Computed values

We ran r2SCAN on HSE06 geometries on a Ca–Hf defect pair (Ca_{Al}–Hf_{Al}) in alpha-alumina in R-3c (charge -1, spin 1/2, about C3 symmetry, nucleus: O with 2 Al at 1.81 to 1.82 Å, 1 Hf at 2.13 Å and 1 Ca at 2.29 Å, 2.13 Å from the atom with the most spin, mean of 3 alike) and found that its ¹⁷O quadrupolar coupling constant C_Q is -3.31 MHz and its net unpaired spin inside the atomic Voronoi polyhedron is 0.035 electrons.
We ran HSE06 hybrid DFT on N on O's site in HfO2 in Pca21 (on the O site with 4 Hf neighbours at a mean 2.18 Å, net spin 1 μB at charge 0 and 0 μB at charge -1, in a metastable form at charge 0) (remark: such energies were too low in their lab check) and found that its vertical PL energy, conduction band electron captured by the defect at q = 0 is 3.20 eV, its vertical defect-to-conduction-band transition energy, initial charge -1 is 5.64 eV, its vertical luminescence energy for valence-band hole capture, initial defect charge -1 is 0.45 eV and its vertical photoionisation energy for hole release from charge state 0 is 2.89 eV.
When H migration toward the Al-terminated (100) face of NiAl from below (hydrogen at 1.5 atoms/nm², resurfacing from the most favorable site at most 2.15 Å deep to the most favorable surface site) is calculated with RPBE on rescaled rev-vdW-DF2 geometries (remark: not checked against measurements), the overall barrier height excluding zero-point energy is 0.11 eV.
We ran rev-vdW-DF2 on r2SCAN+rVV10 geometries on the reaction Si-N + H2S → Si-SH + H-N of one molecule with one Si-N bond in amorphous SiOCN network in which 11% of the atoms are hydrogen (simulation cell Si40O40N18C10H14) (averaged over 3 representative bonds) (remark: barely checked against measurements; the glass is a bond-switching model; probably about 0.2 eV too low, to judge by coupled cluster on molecules; at some sites the attacked bond doesn't fully break) and found that its E_TS (vs. free gas + empty glass) is 2.09 eV and its activation energy relative to the molecule's lowest-energy state next to the bond is 2.54 eV.